[r²SCAN+rVV10] a-Si–B–P–La–O (21.6 at.% Si, 6.5 at.% B, 3.4 at.% P, 2.7 at.% La and 65.7 at.% O) (remark: a learned potential made the glass): harmonic vibrational heat capacity per unit mass at 500 K = 0.873 kJ/(kg K), harmonic vibrational heat capacity per unit mass at 600 K = 0.933 kJ/(kg K)
[r²SCAN] ZrSi metallic glass (atomic ratio Zr:Si = 66:34) (remark: a learned potential made the glass): harmonic vibrational heat capacity per unit mass at 500 K = 0.346 kJ/(kg K), harmonic vibrational heat capacity per unit mass at 600 K = 0.350 kJ/(kg K)
[r²SCAN+rVV10] a-Zn–Sn–Hf–O (16.7 at.% Zn, 15.6 at.% Sn, 6.6 at.% Hf and 61.1 at.% O) (remark: a learned potential made the glass): harmonic vibrational heat capacity per unit mass at 100 K = 0.169 kJ/(kg K), harmonic vibrational heat capacity per unit mass at 150 K = 0.245 kJ/(kg K), harmonic vibrational heat capacity per unit mass at 200 K = 0.304 kJ/(kg K), harmonic vibrational heat capacity per unit mass at 250 K = 0.347 kJ/(kg K), harmonic vibrational heat capacity per unit mass at 300 K = 0.379 kJ/(kg K), harmonic vibrational heat capacity per unit mass at 400 K = 0.419 kJ/(kg K)
[r²SCAN+rVV10] a-Si–P–O (30.3 at.% Si, 2.6 at.% P and 67.1 at.% O) (remark: a learned potential made the glass): harmonic vibrational heat capacity per unit mass at 500 K = 0.967 kJ/(kg K), harmonic vibrational heat capacity per unit mass at 600 K = 1.03 kJ/(kg K)
[r²SCAN+rVV10] a-In–Ga–O (28.4 at.% In, 11.6 at.% Ga and 60 at.% O) (remark: a learned potential made the glass): harmonic vibrational heat capacity per unit mass at 500 K = 0.449 kJ/(kg K), harmonic vibrational heat capacity per unit mass at 600 K = 0.462 kJ/(kg K)
[r²SCAN+rVV10] amorphous Sc36Al35Hf29 oxide (remark: a learned potential made the glass): harmonic vibrational heat capacity per unit mass at 100 K = 0.162 kJ/(kg K), harmonic vibrational heat capacity per unit mass at 150 K = 0.262 kJ/(kg K), harmonic vibrational heat capacity per unit mass at 200 K = 0.345 kJ/(kg K), harmonic vibrational heat capacity per unit mass at 250 K = 0.409 kJ/(kg K), harmonic vibrational heat capacity per unit mass at 300 K = 0.457 kJ/(kg K), harmonic vibrational heat capacity per unit mass at 400 K = 0.520 kJ/(kg K)
[r²SCAN+rVV10] a-Hf–Zr–O (18 at.% Hf, 15.3 at.% Zr and 66.7 at.% O) (remark: a learned potential made the glass): harmonic vibrational heat capacity per unit mass at 100 K = 0.134 kJ/(kg K), harmonic vibrational heat capacity per unit mass at 150 K = 0.205 kJ/(kg K), harmonic vibrational heat capacity per unit mass at 200 K = 0.261 kJ/(kg K), harmonic vibrational heat capacity per unit mass at 250 K = 0.302 kJ/(kg K), harmonic vibrational heat capacity per unit mass at 300 K = 0.333 kJ/(kg K), harmonic vibrational heat capacity per unit mass at 400 K = 0.371 kJ/(kg K)
[r²SCAN+rVV10] amorphous Nb48Hf30Ta14Ti8 oxide (remark: a learned potential made the glass): harmonic vibrational heat capacity per unit mass at 100 K = 0.156 kJ/(kg K), harmonic vibrational heat capacity per unit mass at 150 K = 0.233 kJ/(kg K), harmonic vibrational heat capacity per unit mass at 200 K = 0.293 kJ/(kg K), harmonic vibrational heat capacity per unit mass at 250 K = 0.338 kJ/(kg K), harmonic vibrational heat capacity per unit mass at 300 K = 0.372 kJ/(kg K), harmonic vibrational heat capacity per unit mass at 400 K = 0.416 kJ/(kg K)